{"compound": "gas-phase reaction SiH(CH3)3 → Si(CH3)2 + CH4", "method": "r2SCAN-D4//PBE0-D3(BJ)", "remark": "not checked against measurements", "reaction enthalpy at 298 K [kJ mol⁻¹]": 234.9}
{"compound": "the gas-phase dissociative ionization e⁻ + isoprene → CH2CHC(CH2)2⁺ (rearranged) + H + 2 e⁻", "system": "parent molecule: 2-methyl-1,3-butadiene", "method": "B2GP-PLYP-D3(BJ)//ωB97X-D3(BJ)", "remark": "this method's mean absolute error is over its lab check's limit", "thermodynamic energy threshold E_thr at 0 K [eV]": 11.68}
{"compound": "Hf₀.₅Zr₀.₅O₂ in the tetragonal P42/nmc phase with 6.25% silicon substitution on the cation sublattice", "system": "epitaxially strained to the (111) plane of the polar phase at +1% biaxial strain, in its own lowest-energy orientation, single Hf₁₅Zr₁₅Si₂O₆₄ SQS", "method": "r2SCAN+rVV10", "remark": "the tetragonal cell is distorted, and is tetragonal only on average", "unit-cell volume per cation site [Å^3]": 33.43, "mean biaxial stress (tension positive) [GPa]": 0.0}
{"compound": "O vacancy with added F near the interface of Al2O3 on Al0.25Ga0.75N(0001)", "system": "depth 0.8 Å in a-Al₂O₃ from interface 1 with the Ga face (0001) of Al₀.₂₅Ga₀.₇₅N", "method": "r²SCAN", "remark": "one site in one model; shallow levels aren't counted", "stable charge state across the Al₀.₂₅Ga₀.₇₅N band gap [e]": 1}
{"compound": "clean α-Al₂O₃(0001)", "system": "surface Al atom (bonded to 5 O; 0.6 Å below the adsorbate-free surface's top heavy atom) beside reacted Ta(NMe2)5 (split into C8H24N4Ta (on Al and O) and C2H6N (on Al)), surface coverage 0.73 nm⁻²", "method": "PBEsol ΔSCF on r2SCAN+rVV10 geometries", "remark": "its lab check passed, but had no case like this; other products may be lower", "Al 2p3/2 binding energy shift relative to the substrate peak [eV]": -0.47}
{"compound": "amorphous InGaZnO₄ generated with a cooling rate of 3 K/ps", "system": "Ga atom (bonded to 4 O; 2.78 Å from the defect) at an O vacancy holding one H (charge -1; as H on metal; the missing O was bonded to 3 In; nearest metals In at 1.9 Å, In at 1.9 Å, In at 2.0 Å, Zn at 2.9 Å and Ga at 3.5 Å)", "method": "r²SCAN", "remark": "not checked against measurements; a learned potential made the glass; metals trap two of the electrons, and in HSE06 such forms are almost never as stable as charge +1; includes a lasting rearrangement of the glass; without the cell's charged background, about 0.2 eV higher per unit of positive charge; with the core hole its sign may differ", "initial-state Ga 1s core-level binding energy shift relative to the Ga average in the defect-free film [eV]": 0.49, "Ga 1s binding energy shift in the initial-state approximation, relative to the same atom without the defect [eV]": -0.15}
{"compound": "Si-Si bond cleavage in Si(OH)₃-SiH₃ (a cluster model of silicon) by OH⁻ in aqueous solution", "system": "3 extra explicit H2O, [etchant] = 1 M, associative pathway", "method": "ωB97M-V/SMD//B3LYP-D4", "remark": "this method missed its lab check", "Gibbs free energy of the reactant complex relative to the separated reactants at 25 °C [kJ mol⁻¹]": -14.1, "activation free energy ΔG‡ from the isolated reactants to TS1 at 25 °C (H transfer with formation of the Si-O bond) [kJ mol⁻¹]": 31.3, "G_rel of the 1st intermediate (adduct, T = 25 °C, referenced to separated reactants) [kJ mol⁻¹]": 12.2, "ΔG‡ of TS2 (Si–Si scission, 25 °C) measured from the separated reactants [kJ mol⁻¹]": 14.7, "relative Gibbs energy ΔG of INT2 (bond cleaved, incoming group bound to the central atom, 25 °C, separated reactants as zero) [kJ mol⁻¹]": -25.1, "G_rel of the 3rd TS (H transfer, T = 25 °C, zero at separated reactants) [kJ mol⁻¹]": -19.0}
{"compound": "Ca-substituted Pbca ZrO₂ (antipolar orthorhombic), Ca/(all cations) = 3.12%, compensating O vacancy site fraction = 1.56%", "system": "epitaxially strained to the (111) plane of the polar phase at -2% biaxial strain, in its own lowest-energy orientation, single Zr₃₁CaO₆₃ SQS", "method": "r2SCAN+rVV10", "ECN(Ca)": 5.9, "mean Ca bond length [Å]": 2.286, "ECN(Zr)": 6.7, "mean Zr bond length [Å]": 2.133, "ECN(O)": 3.4, "mean O bond length [Å]": 2.134}